First-principles data

Q: What does DFT (PBEsol) give for Fe6 Pd1 (C2/m)?
A: The magnetic moment per atom is 2.28 Bohr magnetons per atom.

Task: estimate the OFR2 result for Cr1 Ir4 Ti8 V3 (Pm-3m).
Answer: magnetic moment per atom 0.40 Bohr magnetons per atom

Task: estimate the DFT (PBEsol) result for Co5CuAl4 (P4/mmm) (at 10 GPa).
Answer: magnetic moment per atom 0.06 Bohr magnetons per atom

Q: What does LDA+SOC give for Pd2 Si2 U1 (I4/mmm)?
A: The magnetic moment per atom is 0.00 Bohr magnetons per atom.

Task: estimate the DFT (r2SCAN) result for Co1 Ni4 (I4/m) (+4.5% shear strain between [110] and [001]).
Answer: magnetic moment per atom 0.95 Bohr magnetons per atom

Q: What does HSEsol give for Al1 Cu1 F6 Rb1 (P312)?
A: The magnetic moment per atom is 0.11 Bohr magnetons per atom.

Q: What does DFT (r2SCAN) give for In1 Ni2 Np2 (P4/mbm) (remark: not the ground state)?
A: The magnetic moment per atom is 1.48 Bohr magnetons per atom.

Task: estimate the DFT (PBEsol) result for Fe3 Pd5 (P4/mmm) (-1.6% uniaxial strain along [100]).
Answer: magnetic moment per atom 1.32 Bohr magnetons per atom

Task: estimate the DFT (LDA) result for MnFePtNi (Pmmm) (at 3 GPa).
Answer: magnetic moment per atom 0.00 Bohr magnetons per atom

Task: estimate the DFT (LDA) result for Al1 Mn1 Ni2 (P4/mmm).
Answer: magnetic moment per atom 1.01 Bohr magnetons per atom

Task: estimate the DFT (PBEsol) result for Co1 Ni5 Pd1 Pt1 (P4/mmm) (+1% uniaxial strain along [110], other dimensions held).
Answer: magnetic moment per atom 0.71 Bohr magnetons per atom

Task: estimate the LDA+U result for Br1 Cr1 Se1 (C2/m) (spins 120° spiral).
Answer: magnetic moment per atom 0.00 Bohr magnetons per atom